an O vacancy with added H near the interface of amorphous HfO2 on amorphous In2O3, 2.0 Å into the amorphous HfO2 from interface 1
functional: HISS
remark: one site in one model; includes a wider rearrangement of the stack; a lower structure may be missing; the passivant doesn't stay bonded at the defect; not checked against measurements
passivation reaction energy referenced to H₂ molecules, with the Fermi level at mid-gap of amorphous In₂O₃ (negative = exothermic): -2.26 eV